Simulation summary

Formula & Symmetry & Functional & Shear modulus (Hill average) [GPa] & Young's modulus (Hill average) [GPa] & Elastic constant C11 [GPa] & Elastic constant C12 [GPa] & Elastic constant C13 [GPa] & Elastic constant C33 [GPa] \\
\hline
hexagonal Ti4CrAlC2 & No. 187 & MACE-MPA-0 (machine-learned potential) & 67.39 & 174.4 & 256.7 & 110.1 & 78.48 & 229.4 \\